Calculations on tantalum carbide (TaC) (P3m1) with rev-vdW-DF2 yield an electronic density of states near the Fermi level (within about 0.4 eV) of 0.405 states/eV per atom. Calculations on ordered MoSe0.75S1.25 (Cm) (-3.6% biaxial strain parallel to (100)) with r2SCAN+D3(BJ) yield a mean atomic volume of 17.8 Å^3/atom.